First-principles data

NaAgFe2O4(01-12) surface (P-3m1) by learned potential, on a structure that it relaxed and DFT didn't → E_ads(O) (MLIP relaxation and energy) 3.26 eV, OH adsorption energy from relaxation with a machine-learned potential 1.14 eV, OOH adsorption energy from relaxation with a machine-learned potential 4.50 eV